r2SCAN meta-GGA predicts that ScCu3Zn9 (C2/m) has a Re(ε) at 633 nm of -10 and an ε″(633 nm) of 15.
r2SCAN+rVV10 gives C$_{13}$H$_{15}$CuN$_{3}$O$_{5}$ (Pc) an average Bader volume per N atom of 14.4 Å^3, an average Bader volume per H atom of 5.5 Å^3, an average Bader volume per Cu atom of 10.2 Å^3, an average Bader volume per C atom of 9.4 Å^3 and an average Bader volume per O atom of 16.5 Å^3.
HSE06 hybrid DFT gives Sr3Ir2C (C2/c) a calculated E$_{g}$ of 0.00 eV.
r2SCAN + SOC predicts that ordered Na$_{0.8}$Li$_{0.2}$At (R-3m) has a r2SCAN+SOC band gap of 2.39 eV.
r2SCAN meta-GGA predicts that UCr$_{4}$Se$_{8}$ (R-3m) has a spontaneous magnetization of 0.54 T and a DOS spin polarization at E$_{F}$ of 100 %.
r2SCAN meta-GGA gives Zn$_{6}$Au$_{3}$Zr (P2$_{1}$/m) an electronic density of states at the Fermi level N(E$_{F}$) of 0.33 per eV per atom.
r2SCAN+rVV10 shifted to the HSE06 gap gives UPbBa$_{3}$S$_{6}$ (R-3c) a calculated blueshift of the absorption onset from the bandgap of 0.04 eV, a photon energy hν at the 10 per micron onset of direct absorption of 4.21 eV, a direct absorption coefficient at 589 nm of 0.00 per μm and a η$_{max}$ of an ideal 0.5 μm thick solar cell (direct transitions only) of 7.9 %.
r2SCAN meta-GGA predicts that Al$_{4}$RhSrSi$_{2}$ (P4/mmm) has a shear modulus of 59.4 GPa, an E of 148 GPa, a transverse contraction ratio of 0.24, a mass per unit volume of 4.01 g/cm³, a bulk modulus of 95.4 GPa and a universal anisotropy index A^U of 0.05.